DFT results

1. zinc-blende GaSb, Si incorporated on the Sb sublattice, charge -1, defect conc. 1E20 cm-3, w/o free-carrier scattering: PBEsol (partly with r2SCAN force constants) + T-matrix and Boltzmann transport (remark: the same calculation in r2SCAN missed its lab check on dopants that give free carriers; the host's gap nearly or wholly closes in this functional) mean phonon-defect scattering rate from the mass change alone (0.5 THz) 0.038 ns⁻¹, mean phonon-defect scattering rate from the mass change alone (1 THz) 0.73 ns⁻¹, mean phonon-defect scattering rate from the mass change alone (1.5 THz) 7.5 ns⁻¹, mean phonon-defect scattering rate from the mass change alone (2 THz) 26 ns⁻¹, mean phonon-defect scattering rate from the mass change alone (3 THz) 12 ns⁻¹
2. 4H-SiC, Te incorporated on the C sublattice, 4H, C(k) site, neutral charge state, defect concentration 1×10²⁰ cm⁻³: PBEsol (partly with r2SCAN force constants) + T-matrix and Boltzmann transport (remark: the same calculation in r2SCAN missed its lab check; from a small supercell, whose images affect the defect strongly) mean phonon-defect scattering rate from the mass change alone (2 THz) 1.9 ns⁻¹, mean phonon-defect scattering rate from the mass change alone (3 THz) 18 ns⁻¹, mean phonon-defect scattering rate from the mass change alone (4 THz) 170 ns⁻¹, mean phonon-defect scattering rate from the mass change alone (6 THz) 200 ns⁻¹, mean phonon-defect scattering rate from the mass change alone (8 THz) 67 ns⁻¹, mean phonon-defect scattering rate from the mass change alone (12 THz) 81 ns⁻¹
3. wurtzite AlN (P63mc), As incorporated on the N sublattice, charge state 0, 1×10²⁰ defects per cm³: PBEsol (partly with r2SCAN force constants) + T-matrix and Boltzmann transport (remark: the same calculation in r2SCAN missed its lab check) mean phonon-defect scattering rate from the mass change alone (2 THz) 0.83 ns⁻¹, mean phonon-defect scattering rate from the mass change alone (3 THz) 5.8 ns⁻¹, mean phonon-defect scattering rate from the mass change alone (4 THz) 32 ns⁻¹, mean phonon-defect scattering rate from the mass change alone (6 THz) 160 ns⁻¹, mean phonon-defect scattering rate from the mass change alone (8 THz) 60 ns⁻¹, mean phonon-defect scattering rate from the mass change alone (12 THz) 96 ns⁻¹
4. alpha-Al2O3 (R-3c), Ge on Al's site, charge +1, no free-carrier scattering, 1e20 defects/cm³: PBEsol (partly with r2SCAN force constants) + T-matrix and Boltzmann transport (remark: the same calculation in r2SCAN missed its lab check on dopants that give free carriers) mean phonon-defect scattering rate from the mass change alone (2 THz) 0.27 ns⁻¹, mean phonon-defect scattering rate from the mass change alone (3 THz) 1.9 ns⁻¹, mean phonon-defect scattering rate from the mass change alone (4 THz) 9.9 ns⁻¹, mean phonon-defect scattering rate from the mass change alone (6 THz) 140 ns⁻¹, mean phonon-defect scattering rate from the mass change alone (8 THz) 77 ns⁻¹, mean phonon-defect scattering rate from the mass change alone (12 THz) 35 ns⁻¹
5. zinc-blende InAs (F-43m), C on As's site, charge -1, no free-carrier scattering, 1e20 defects/cm³: HSE06 (partly with r2SCAN force constants) + T-matrix and Boltzmann transport (remark: the same calculation in r2SCAN missed its lab check on dopants that give free carriers) mean phonon-defect scattering rate from the mass change alone (0.5 THz) 0.016 ns⁻¹, mean phonon-defect scattering rate from the mass change alone (1 THz) 0.31 ns⁻¹, mean phonon-defect scattering rate from the mass change alone (1.5 THz) 3.1 ns⁻¹, mean phonon-defect scattering rate from the mass change alone (2 THz) 10 ns⁻¹
6. baddeleyite-type HfO2, Zr incorporated on the Hf sublattice, charge state 0, 1×10²⁰ defects per cm³: PBEsol (partly with r2SCAN force constants) + T-matrix and Boltzmann transport (remark: the same calculation in r2SCAN missed its lab check; the host's anharmonic force constants fit less well than usual) mean phonon-defect scattering rate from the mass change alone (1.5 THz) 0.29 ns⁻¹, mean phonon-defect scattering rate from the mass change alone (2 THz) 0.96 ns⁻¹, mean phonon-defect scattering rate from the mass change alone (3 THz) 6.2 ns⁻¹, mean phonon-defect scattering rate from the mass change alone (4 THz) 25 ns⁻¹, mean phonon-defect scattering rate from the mass change alone (6 THz) 40 ns⁻¹, mean phonon-defect scattering rate from the mass change alone (8 THz) 45 ns⁻¹
7. β-Ga2O3 (C2/m), Sc incorporated on the Ga sublattice, octahedral Ga site, neutral charge state, defect concentration 1 × 10²⁰ cm⁻³: HSE06 (partly with r2SCAN force constants) + T-matrix and Boltzmann transport (remark: the same calculation in r2SCAN missed its lab check; the longest shear waves are probably too slow) mean phonon-defect scattering rate from the mass change alone (1 THz) 0.0097 ns⁻¹
8. zinc-blende GaP (F-43m), Mo incorporated on the Ga sublattice, charge -1, defect conc. 1E20 cm-3, w/o free-carrier scattering: r2SCAN + T-matrix and Boltzmann transport (remark: this method missed its lab check on dopants that give free carriers) mean phonon-defect scattering rate from the mass change alone (0.5 THz) 0.0013 ns⁻¹, mean phonon-defect scattering rate from the mass change alone (1 THz) 0.025 ns⁻¹, mean phonon-defect scattering rate from the mass change alone (1.5 THz) 0.18 ns⁻¹, mean phonon-defect scattering rate from the mass change alone (2 THz) 1.0 ns⁻¹, mean phonon-defect scattering rate from the mass change alone (3 THz) 14 ns⁻¹
9. ZnInGaO4 (R3m), Si incorporated on the In sublattice, ordered cell, defect charge +1, defect density 1e20 cm⁻³, scattering by free carriers not included: HSE06 (partly with r2SCAN force constants) + T-matrix and Boltzmann transport (remark: the same calculation in r2SCAN missed its lab check on dopants that give free carriers; the real, disordered material conducts heat much less well) mean phonon-defect scattering rate from the mass change alone (0.5 THz) 0.0080 ns⁻¹, mean phonon-defect scattering rate from the mass change alone (1 THz) 0.12 ns⁻¹, mean phonon-defect scattering rate from the mass change alone (1.5 THz) 0.59 ns⁻¹, mean phonon-defect scattering rate from the mass change alone (2 THz) 1.4 ns⁻¹, mean phonon-defect scattering rate from the mass change alone (3 THz) 11 ns⁻¹, mean phonon-defect scattering rate from the mass change alone (4 THz) 26 ns⁻¹
10. bixbyite In2O3, As incorporated on the O sublattice, q = +1, As relaxed off-site, no electron–phonon scattering, defect density 1e20 cm⁻³: r2SCAN + T-matrix and Boltzmann transport (remark: this method missed its lab check on dopants that give free carriers) mean phonon-defect scattering rate from the mass change alone (0.5 THz) 0.0041 ns⁻¹, mean phonon-defect scattering rate from the mass change alone (1 THz) 0.067 ns⁻¹, mean phonon-defect scattering rate from the mass change alone (1.5 THz) 0.37 ns⁻¹, mean phonon-defect scattering rate from the mass change alone (2 THz) 1.4 ns⁻¹, mean phonon-defect scattering rate from the mass change alone (3 THz) 5.3 ns⁻¹, mean phonon-defect scattering rate from the mass change alone (4 THz) 8.6 ns⁻¹
11. diamond cubic Si, substitutional Ga atom, charge -1, defect conc. 1E20 cm-3, w/o free-carrier scattering: PBEsol (partly with r2SCAN force constants) + T-matrix and Boltzmann transport (remark: the same calculation in r2SCAN missed its lab check on dopants that give free carriers) mean phonon-defect scattering rate from the mass change alone (1 THz) 0.078 ns⁻¹, mean phonon-defect scattering rate from the mass change alone (1.5 THz) 0.49 ns⁻¹, mean phonon-defect scattering rate from the mass change alone (2 THz) 2.2 ns⁻¹, mean phonon-defect scattering rate from the mass change alone (3 THz) 63 ns⁻¹, mean phonon-defect scattering rate from the mass change alone (4 THz) 49 ns⁻¹, mean phonon-defect scattering rate from the mass change alone (6 THz) 31 ns⁻¹
12. diamond-cubic Ge (Fd-3m), Zn on Ge's site, charge -2, no free-carrier scattering, 1e20 defects/cm³: HSE06 (partly with r2SCAN force constants) + T-matrix and Boltzmann transport (remark: the same calculation in r2SCAN missed its lab check on dopants that give free carriers) mean phonon-defect scattering rate from the mass change alone (0.5 THz) 0.00010 ns⁻¹, mean phonon-defect scattering rate from the mass change alone (1 THz) 0.0019 ns⁻¹, mean phonon-defect scattering rate from the mass change alone (1.5 THz) 0.013 ns⁻¹, mean phonon-defect scattering rate from the mass change alone (2 THz) 0.099 ns⁻¹, mean phonon-defect scattering rate from the mass change alone (3 THz) 0.38 ns⁻¹, mean phonon-defect scattering rate from the mass change alone (4 THz) 0.24 ns⁻¹
13. cubic GaAs, Bi incorporated on the Ga sublattice, charge state 0, 1×10²⁰ defects per cm³: HSE06 (partly with r2SCAN force constants) + T-matrix and Boltzmann transport (remark: the same calculation in r2SCAN missed its lab check; from a small supercell, whose images affect the defect strongly) mean phonon-defect scattering rate from the mass change alone (0.5 THz) 0.046 ns⁻¹, mean phonon-defect scattering rate from the mass change alone (1 THz) 1.3 ns⁻¹, mean phonon-defect scattering rate from the mass change alone (1.5 THz) 28 ns⁻¹, mean phonon-defect scattering rate from the mass change alone (2 THz) 69 ns⁻¹, mean phonon-defect scattering rate from the mass change alone (3 THz) 26 ns⁻¹, mean phonon-defect scattering rate from the mass change alone (4 THz) 8.8 ns⁻¹
14. c-BP, Sb incorporated on the B sublattice, charge state 0, 1×10²⁰ defects per cm³: HSE06 (partly with r2SCAN force constants) + T-matrix and Boltzmann transport (remark: the same calculation in r2SCAN missed its lab check; rough, as its electronic state depends on the k-points) mean phonon-defect scattering rate from the mass change alone (1.5 THz) 0.53 ns⁻¹, mean phonon-defect scattering rate from the mass change alone (2 THz) 2.0 ns⁻¹, mean phonon-defect scattering rate from the mass change alone (3 THz) 21 ns⁻¹, mean phonon-defect scattering rate from the mass change alone (4 THz) 290 ns⁻¹, mean phonon-defect scattering rate from the mass change alone (6 THz) 120 ns⁻¹, mean phonon-defect scattering rate from the mass change alone (8 THz) 76 ns⁻¹
15. rutile SnO2 (P42/mnm), N incorporated on the O sublattice, charge state q = 0, spin S = 1/2, defect density 1×10²⁰ cm⁻³: r2SCAN + T-matrix and Boltzmann transport (remark: this method missed its lab check; leaves out scattering by the defect's spin or reorientation) mean phonon-defect scattering rate from the mass change alone (1.5 THz) 0.00020 ns⁻¹, mean phonon-defect scattering rate from the mass change alone (2 THz) 0.00059 ns⁻¹, mean phonon-defect scattering rate from the mass change alone (3 THz) 0.0026 ns⁻¹, mean phonon-defect scattering rate from the mass change alone (4 THz) 0.013 ns⁻¹, mean phonon-defect scattering rate from the mass change alone (6 THz) 0.20 ns⁻¹, mean phonon-defect scattering rate from the mass change alone (8 THz) 4.2 ns⁻¹
16. c-BAs, Zn incorporated on the B sublattice, charge -1, defect conc. 1E20 cm-3, w/o free-carrier scattering: HSE06 (partly with r2SCAN force constants) + T-matrix and Boltzmann transport (remark: the same calculation in r2SCAN missed its lab check on dopants that give free carriers) mean phonon-defect scattering rate from the mass change alone (1.5 THz) 0.13 ns⁻¹, mean phonon-defect scattering rate from the mass change alone (2 THz) 0.46 ns⁻¹, mean phonon-defect scattering rate from the mass change alone (3 THz) 3.8 ns⁻¹, mean phonon-defect scattering rate from the mass change alone (4 THz) 28 ns⁻¹, mean phonon-defect scattering rate from the mass change alone (6 THz) 22 ns⁻¹, mean phonon-defect scattering rate from the mass change alone (8 THz) 11 ns⁻¹
17. cubic AlAs, Sn incorporated on the As sublattice, charge -1, defect conc. 1E20 cm-3, w/o free-carrier scattering: HSE06 (partly with r2SCAN force constants) + T-matrix and Boltzmann transport (remark: the same calculation in r2SCAN missed its lab check on dopants that give free carriers) mean phonon-defect scattering rate from the mass change alone (0.5 THz) 0.0055 ns⁻¹, mean phonon-defect scattering rate from the mass change alone (1 THz) 0.11 ns⁻¹, mean phonon-defect scattering rate from the mass change alone (1.5 THz) 0.81 ns⁻¹, mean phonon-defect scattering rate from the mass change alone (2 THz) 5.3 ns⁻¹, mean phonon-defect scattering rate from the mass change alone (3 THz) 23 ns⁻¹, mean phonon-defect scattering rate from the mass change alone (4 THz) 14 ns⁻¹
18. β-Si3N4, Sn incorporated on the Si sublattice, charge state 0, 1×10²⁰ defects per cm³: HSE06 (partly with r2SCAN force constants) + T-matrix and Boltzmann transport (remark: the same calculation in r2SCAN missed its lab check; this method makes the pure crystal's conductivity far too high) mean phonon-defect scattering rate from the mass change alone (2 THz) 1.8 ns⁻¹, mean phonon-defect scattering rate from the mass change alone (3 THz) 17 ns⁻¹, mean phonon-defect scattering rate from the mass change alone (4 THz) 68 ns⁻¹, mean phonon-defect scattering rate from the mass change alone (6 THz) 190 ns⁻¹, mean phonon-defect scattering rate from the mass change alone (8 THz) 90 ns⁻¹, mean phonon-defect scattering rate from the mass change alone (12 THz) 66 ns⁻¹
19. MgO (Fm-3m), Rh incorporated on the Mg sublattice, charge +1, defect conc. 1E20 cm-3, w/o free-carrier scattering: HSE06 (partly with r2SCAN force constants) + T-matrix and Boltzmann transport (remark: the same calculation in r2SCAN missed its lab check on dopants that give free carriers) mean phonon-defect scattering rate from the mass change alone (2 THz) 1.4 ns⁻¹, mean phonon-defect scattering rate from the mass change alone (3 THz) 15 ns⁻¹, mean phonon-defect scattering rate from the mass change alone (4 THz) 190 ns⁻¹, mean phonon-defect scattering rate from the mass change alone (6 THz) 86 ns⁻¹, mean phonon-defect scattering rate from the mass change alone (8 THz) 30 ns⁻¹, mean phonon-defect scattering rate from the mass change alone (12 THz) 21 ns⁻¹
20. zinc-blende AlP, W incorporated on the Al sublattice, charge state +1, 2 unpaired electrons, free-carrier scattering neglected, defect concentration 1 × 10²⁰ cm⁻³: HSE06 (partly with r2SCAN force constants) + T-matrix and Boltzmann transport (remark: the same calculation in r2SCAN missed its lab check on dopants that give free carriers; leaves out scattering by the defect's spin or reorientation) mean phonon-defect scattering rate from the mass change alone (1 THz) 1.7 ns⁻¹, mean phonon-defect scattering rate from the mass change alone (1.5 THz) 18 ns⁻¹, mean phonon-defect scattering rate from the mass change alone (2 THz) 280 ns⁻¹, mean phonon-defect scattering rate from the mass change alone (3 THz) 100 ns⁻¹, mean phonon-defect scattering rate from the mass change alone (4 THz) 65 ns⁻¹, mean phonon-defect scattering rate from the mass change alone (6 THz) 65 ns⁻¹
21. wurtzite BeO (P63mc), P on O's site, charge -1, no free-carrier scattering, 1e20 defects/cm³: HSE06 (partly with r2SCAN force constants) + T-matrix and Boltzmann transport (remark: the same calculation in r2SCAN missed its lab check on dopants that give free carriers; the change in the bonds probably reaches beyond the atoms calculated) mean phonon-defect scattering rate from the mass change alone (3 THz) 0.14 ns⁻¹, mean phonon-defect scattering rate from the mass change alone (4 THz) 0.50 ns⁻¹, mean phonon-defect scattering rate from the mass change alone (6 THz) 3.5 ns⁻¹, mean phonon-defect scattering rate from the mass change alone (8 THz) 20 ns⁻¹, mean phonon-defect scattering rate from the mass change alone (12 THz) 40 ns⁻¹, mean phonon-defect scattering rate from the mass change alone (16 THz) 41 ns⁻¹
22. wurtzite GaN (P63mc), As on Ga's site, charge +2, no free-carrier scattering, 1e20 defects/cm³: PBEsol (partly with r2SCAN force constants) + T-matrix and Boltzmann transport (remark: the same calculation in r2SCAN missed its lab check on dopants that give free carriers) mean phonon-defect scattering rate from the mass change alone (1 THz) 0.00028 ns⁻¹, mean phonon-defect scattering rate from the mass change alone (1.5 THz) 0.0015 ns⁻¹, mean phonon-defect scattering rate from the mass change alone (2 THz) 0.0050 ns⁻¹, mean phonon-defect scattering rate from the mass change alone (3 THz) 0.034 ns⁻¹, mean phonon-defect scattering rate from the mass change alone (4 THz) 0.24 ns⁻¹, mean phonon-defect scattering rate from the mass change alone (6 THz) 0.68 ns⁻¹
23. wurtzite ZnO, Cd incorporated on the Zn sublattice, charge state 0, 1×10²⁰ defects per cm³: HSE06 (partly with r2SCAN force constants) + T-matrix and Boltzmann transport (remark: the same calculation in r2SCAN missed its lab check) mean phonon-defect scattering rate from the mass change alone (1.5 THz) 0.59 ns⁻¹, mean phonon-defect scattering rate from the mass change alone (2 THz) 2.8 ns⁻¹, mean phonon-defect scattering rate from the mass change alone (3 THz) 26 ns⁻¹, mean phonon-defect scattering rate from the mass change alone (4 THz) 17 ns⁻¹
24. hexagonal InN, P incorporated on the N sublattice, charge state 0, 1×10²⁰ defects per cm³: PBEsol (partly with r2SCAN force constants) + T-matrix and Boltzmann transport (remark: the same calculation in r2SCAN missed its lab check; the host's gap nearly or wholly closes in this functional) mean phonon-defect scattering rate from the mass change alone (0.5 THz) 0.00047 ns⁻¹, mean phonon-defect scattering rate from the mass change alone (1 THz) 0.0074 ns⁻¹, mean phonon-defect scattering rate from the mass change alone (1.5 THz) 0.038 ns⁻¹, mean phonon-defect scattering rate from the mass change alone (2 THz) 0.14 ns⁻¹, mean phonon-defect scattering rate from the mass change alone (3 THz) 0.68 ns⁻¹, mean phonon-defect scattering rate from the mass change alone (4 THz) 0.44 ns⁻¹